Simulation summary

crystal; space group; case; functional; remark; result
La₅Ge₂Te; Fmmm; V_Ge⁰ (site 1 of 2), 32-atom host supercell, chemical potentials taken from the elemental phases; HSE06; doubtful: it includes the strain energy of another functional's geometry; defect formation energy 2.69 eV
Pt₂B; P6₃/mmc; Pd_Pt, substitution level 1/16; r2SCAN; -; near-Fermi-level density of states (DOS, window half-width ≈ 0.4 eV) 0.463 states/eV per atom
KAuTe2; P4/mbm; (100) surface, 16.1 Å film; WC; -; calculated lowest direct band-gap energy E_dir 0.947 eV
WMo₂O₈; P3̄m1; -; rev-vdW-DF2; -; cell volume per atom 15.6 Å³ per atom
Cu₃Si (tricopper silicide); C2/m; Bi_Si, substitution level 1/8; PBEsol; -; substitutional energy 1.94 eV
In3Se4; R-3m; Sr substituting for In (3-fold site), 1 in 12; PET-OMat-S (machine-learned potential); doubtful: it includes the strain energy of another functional's geometry; substitutional energy -2.19 eV
ZnTe (zinc telluride); R3̄m; nanosheet, 3-layer slab; LDA; -; m_e* 0.10 m_e
IrP2; P21/c; -; GW (G₀W₀@r2SCAN); -; optical transition energy (median) 5.120 eV
Ti₄CrAlN₂(112̄0) surface; P6̄m2; 5.9-Å-thick slab; LDA; doubtful; "near-Fermi-level density of states (DOS, window half-width ≈ 0.2 eV) 0.784 states/eV per atom; spin polarisation in the vicinity of the Fermi level -13.11 %; maximum site-projected spin moment 2.957 μ_B"
Hf₂Se₃(010) surface; C2/c; 22.3-Å-thick slab; HSE06; -; near-Fermi-level density of states (DOS, window half-width ≈ 0.2 eV) 0.405 states/eV per atom
Ir₂B₃; P6₃/mmc; V_B⁰ (6-fold site), 70 atoms per supercell; r2SCAN; -; "mean outward relaxation of the nearest neighbours around the defect 0.000 Å; maximum host-atom displacement 0.037 Å"
MgHfAs₂; R3̄m; -; r2SCAN; doubtful: it includes the strain energy of another functional's geometry; ΔE_f -0.94 eV per atom
W₂IrRh(110) surface; P4/mmm; 3.9-Å-thick slab; PBEsol; doubtful; near-Fermi-level density of states (DOS, window half-width ≈ 0.2 eV) 0.912 states/eV per atom
Sc₃InN₄(001) surface; Pmmn; 12.7-Å-thick slab; HSE12; doubtful: it includes the strain energy of another functional's geometry; specific surface energy 2.04 J/m2
MgAsSe3; R-3; -; PET-OMAD-S+D3(BJ) (machine-learned potential); -; bulk modulus K 34 GPa
Cd₄HgSe₂Te₃(010) surface; R3m; 6.7-Å-thick slab; HSEsol; -; electron affinity (EA) 3.83 eV